Calculated properties

baddeleyite-type HfO<sub>2</sub>, Sn–Y defect pair (Sn<sub>Hf</sub>–Y<sub>Hf</sub>), global-minimum configuration found for each charge state | HSEsol (remark: not checked against measurements) | lowest principal value of the elastic dipole (positive if it expands the crystal) (charge -1, Fermi level at the valence band top) 5.7 eV | middle principal value of the elastic dipole (positive if it expands the crystal) (charge -1, Fermi level at the valence band top) 9.1 eV | highest principal value of the elastic dipole (positive if it expands the crystal) (charge -1, Fermi level at the valence band top) 16.7 eV
alpha-quartz SiO<sub>2</sub>, Mg–Cu defect pair (Mg<sub>Si</sub>–Cu<sub>i</sub>), global-minimum configuration found for each charge state | HSE06 hybrid DFT (remark: not checked against measurements) | change in formation energy at a hydrostatic volume change of -1.5% (charge -1, Fermi level at the valence band top) 93 meV | change in formation energy at a hydrostatic volume change of +1.5% (charge -1, Fermi level at the valence band top) -90 meV | change in formation energy at -2% biaxial strain in the (001) plane (charge -1, Fermi level at the valence band top) 287 meV | change in formation energy at +2% biaxial strain in the (001) plane (charge -1, Fermi level at the valence band top) -282 meV | change in formation energy at -1% strain under uniaxial stress along [100] in the most favourable orientation (charge -1, Fermi level at the valence band top) 17 meV | change in formation energy at +1% strain under uniaxial stress along [100] in the most favourable orientation (charge -1, Fermi level at the valence band top) -112 meV